Simulation summary

[a search for surface states (r2SCAN+rVV10)] ordered ZnBe2Se0.5S2.5 (Cm) (remark: may differ on a face or cut of like energy): surface band gap (semilocal DFT) = 3.69 eV
[a search for surface states (r2SCAN)] MgZnAl2GeTe3 (Pmc21): surface band gap (semilocal DFT) = 1.69 eV
[a search for surface states (r2SCAN)] Hf2N2Te (P42/nmc): surface band gap (semilocal DFT) = 1.42 eV
[a search for surface states (r2SCAN)] BeAl2SiP4 (I-4): surface band gap (semilocal DFT) = 1.09 eV
[a search for surface states (r2SCAN)] Cu3Ga3Si5P8S4 (C2): surface band gap (semilocal DFT) = 1.15 eV
[a search for surface states (r2SCAN)] SrHfN2 (P4/nmm): surface band gap (semilocal DFT) = 1.62 eV
[a search for surface states (r2SCAN)] ordered AgSn0.25Ge0.75PH3I2Br (P1): surface band gap (semilocal DFT) = 2.06 eV
[a search for surface states (r2SCAN)] Dy2Ge3O9 (P-1) (remark: 4f levels left out): surface band gap (semilocal DFT) = 3.51 eV
[a search for surface states (r2SCAN)] CuPt-ordered Ga0.5Al0.5As (R3m) (remark: may differ on a face or cut of like energy): surface band gap (semilocal DFT) = 1.26 eV
[a search for surface states (r2SCAN+rVV10)] ordered Mg0.5Zn0.5BeSe1.5S0.5 (Pm) (remark: may differ on a face or cut of like energy): surface band gap (semilocal DFT) = 2.85 eV
[a search for surface states (r2SCAN)] ordered BeGe0.5Si0.5P2 (I-4) (remark: may differ on a face or cut of like energy): surface band gap (semilocal DFT) = 0.75 eV
[a search for surface states (r2SCAN)] zinc silicate-III (remark: may differ on a face or cut of like energy): surface band gap (semilocal DFT) = 3.00 eV
[a search for surface states (r2SCAN+rVV10)] Ag2MgSn2Cl8 (Pnn2): surface band gap (semilocal DFT) = 2.84 eV
[a search for surface states (r2SCAN)] chalcopyrite CuBSe2: surface band gap (semilocal DFT) = 1.12 eV
[a search for surface states (r2SCAN)] BeGeN2 (Pna21) (remark: may differ on a face or cut of like energy): surface band gap (semilocal DFT) = 3.03 eV
[a search for surface states (r2SCAN)] ordered GeSe0.75S0.25 (Pmn21) (remark: may differ on a face or cut of like energy; the crystal distorts in a learned potential): surface band gap (semilocal DFT) = 0.97 eV
[a search for surface states (r2SCAN)] inverse spinel magnesium orthotitanate (Imma) (remark: may differ on a face or cut of like energy): surface band gap (semilocal DFT) = 2.45 eV